trigonal S4 Sn1 Ti1 (P-3m1, No. 164), Vac_S^× center (next to 3 Ti), 24-atom cell
functional: PBE+D3(BJ)
mean outward shift of the defect site's first shell of neighbours: 0.272 Å
largest shift of a host atom: 0.276 Å

Ta5NbN6 (Pm), neutral N vacancy (site 6 of 6), 24-atom cell
functional: DFT (r2SCAN)
mean outward shift of the defect site's first shell of neighbours: -0.007 Å
largest shift of a host atom: 0.084 Å

SnSi4C5 (R3m), neutral Si-on-C antisite (site 2 of 5), 40-atom cell
functional: DFT-PBEsol
mean outward shift of the defect site's first shell of neighbours: 0.237 Å
largest shift of a host atom: 0.411 Å

B20 RuSi, Vac_Ru^× center, 32-atom cell
functional: DFT (LDA)
mean outward shift of the defect site's first shell of neighbours: -0.065 Å
largest shift of a host atom: 0.163 Å

TiTaAg3Al3 (Pmm2), neutral Ta-on-Ag antisite (next to 4 Ag, 6 Al, 2 Ta and 2 Ti), 32-atom cell
functional: DFT-PBEsol
mean outward shift of the defect site's first shell of neighbours: -0.005 Å
largest shift of a host atom: 0.134 Å

orthorhombic Ge2 Si4 W3 (Fmm2, No. 42), Vac_W^× center (next to 2 Ge and 8 Si), 27-atom cell
functional: DFT-PBEsol
mean outward shift of the defect site's first shell of neighbours: -0.028 Å
largest shift of a host atom: 0.107 Å

hexagonal N1 W1 (P6_3/mmc, No. 194), Vac_W^× center (site 1 of 2), 32-atom cell
functional: DFT-PBEsol
mean outward shift of the defect site's first shell of neighbours: 0.019 Å
largest shift of a host atom: 0.183 Å

tetragonal As1 Li1 Mn1 (P4/nmm, No. 129), Vac_As^× center, 24-atom cell
functional: DFT-PBEsol
remark: not the ground state
mean outward shift of the defect site's first shell of neighbours: -0.101 Å
largest shift of a host atom: 0.143 Å

KMgP (P4/nmm), neutral Mg vacancy, 24-atom cell
functional: DFT-PBEsol
mean outward shift of the defect site's first shell of neighbours: 0.088 Å
largest shift of a host atom: 0.115 Å

rhombohedral F6 Ni1 Pt1 (R-3, No. 148), Vac_Pt^× center, 32-atom cell
functional: DFT-PBEsol
mean outward shift of the defect site's first shell of neighbours: 0.164 Å
largest shift of a host atom: 0.237 Å

triclinic Bi1 Sb1 Se1 Te2 (P-1, No. 2), Vac_Sb^× center, 30-atom cell
functional: r²SCAN+D3(BJ)
mean outward shift of the defect site's first shell of neighbours: 0.068 Å
largest shift of a host atom: 0.248 Å

WGeSi (Amm2), neutral W-on-Ge antisite (next to 2 Ge, 3 Si and 5 W), 24-atom cell
functional: DFT-PBEsol
mean outward shift of the defect site's first shell of neighbours: 0.000 Å
largest shift of a host atom: 0.060 Å

monoclinic Hf1 S8 Ta2 Zr1 (P2/m, No. 10), Vac_S^× center (next to 2 Hf and 1 Ta), 24-atom cell
functional: PBE+D3(BJ)
mean outward shift of the defect site's first shell of neighbours: 0.000 Å
largest shift of a host atom: 0.044 Å

trigonal Al2 Ga1 P3 (P3m1, No. 156), Ga_P^× center (next to 1 Al and 3 Ga), 24-atom cell
functional: DFT-PBE
mean outward shift of the defect site's first shell of neighbours: 0.101 Å
largest shift of a host atom: 0.191 Å

monoclinic Al5 As1 P4 (Cm, No. 8), Vac_Al^× center (next to 1 As and 3 P), 30-atom cell
functional: DFT (r2SCAN)
mean outward shift of the defect site's first shell of neighbours: 0.005 Å
largest shift of a host atom: 0.101 Å

cubic Ag1 Cl6 Cs2 Sc1 (Fm-3m, No. 225), Ag_Cs^× center, 30-atom cell
functional: DFT-PBEsol
mean outward shift of the defect site's first shell of neighbours: -0.024 Å
largest shift of a host atom: 0.845 Å

fluorite CaF2, Vac_Ca^× center, 24-atom cell
functional: DFT-PBEsol
mean outward shift of the defect site's first shell of neighbours: 0.153 Å
largest shift of a host atom: 0.153 Å

Si3C2Ge (Pmm2), neutral C vacancy (site 1 of 3), 24-atom cell
functional: DFT-PBEsol
mean outward shift of the defect site's first shell of neighbours: 0.001 Å
largest shift of a host atom: 0.504 Å

rhombohedral C1 N1 Ti2 (R-3m, No. 166), N_C^× center, 32-atom cell
functional: DFT (LDA)
mean outward shift of the defect site's first shell of neighbours: 0.001 Å
largest shift of a host atom: 0.018 Å

IrCo3GeSi3 (R3), neutral Ir vacancy, 32-atom cell
functional: DFT-PBE
mean outward shift of the defect site's first shell of neighbours: -0.097 Å
largest shift of a host atom: 0.190 Å

monoclinic Hg4 Te5 Zn1 (Cm, No. 8), Vac_Te^× center (site 4 of 5), 30-atom cell
functional: DFT-PBEsol
mean outward shift of the defect site's first shell of neighbours: -0.041 Å
largest shift of a host atom: 2.436 Å

trigonal Mn3 Ni2 Pt1 Sb3 (P3m1, No. 156), Vac_Sb^× center (next to 6 Mn, 1 Ni and 3 Pt), 36-atom cell
functional: DFT-PBEsol
mean outward shift of the defect site's first shell of neighbours: -0.032 Å
largest shift of a host atom: 0.068 Å

monoclinic Ni1 Pd1 (C2/m, No. 12), Pd_Ni^× center (next to 7 Ni and 5 Pd), 24-atom cell
functional: DFT-PBEsol
mean outward shift of the defect site's first shell of neighbours: 0.045 Å
largest shift of a host atom: 0.079 Å

rhombohedral Hf1 N4 Ti3 (R-3m, No. 166), Vac_Ti^× center (site 1 of 2), 32-atom cell
functional: DFT (r2SCAN)
mean outward shift of the defect site's first shell of neighbours: 0.085 Å
largest shift of a host atom: 0.086 Å

trigonal Hf2 O6 Th1 (P-31m, No. 162), Vac_O^× center, 27-atom cell
functional: DFT (r2SCAN)
mean outward shift of the defect site's first shell of neighbours: 0.018 Å
largest shift of a host atom: 0.075 Å

orthorhombic Al1 In2 N3 (Cmc2_1, No. 36), Vac_N^× center (next to 2 Al and 2 In), 24-atom cell
functional: DFT-PBE
mean outward shift of the defect site's first shell of neighbours: 0.018 Å
largest shift of a host atom: 0.216 Å

MgZn5O6 (P3m1), neutral Zn vacancy (site 3 of 5), 36-atom cell
functional: DFT-PBE
mean outward shift of the defect site's first shell of neighbours: 0.277 Å
largest shift of a host atom: 0.371 Å

cubic Sr3AsBr3 (Pm-3m, #221), neutral bromine-on-arsenic antisite defect, 28 atoms per supercell
functional: DFT (r2SCAN)
mean outward shift of the defect site's first shell of neighbours: 0.159 Å
largest shift of a host atom: 0.159 Å

Re3MoO12 (Im-3m), neutral O vacancy (next to 1 Mo and 1 Re), 32-atom cell
functional: DFT (LDA)
mean outward shift of the defect site's first shell of neighbours: 0.079 Å
largest shift of a host atom: 0.088 Å

LiMg2Pt (Fm-3m), neutral Pt vacancy, 32-atom cell
functional: DFT (r2SCAN)
mean outward shift of the defect site's first shell of neighbours: 0.048 Å
largest shift of a host atom: 0.102 Å

cubic Al1 Sn1 Zr6 (Pm-3, No. 200), Vac_Sn^× center, 32-atom cell
functional: DFT (r2SCAN)
mean outward shift of the defect site's first shell of neighbours: -0.009 Å
largest shift of a host atom: 0.019 Å

monoclinic In2 N5 Sc3 (C2/m, No. 12), Vac_In^× center, 30-atom cell
functional: DFT-PBEsol
mean outward shift of the defect site's first shell of neighbours: 0.119 Å
largest shift of a host atom: 0.150 Å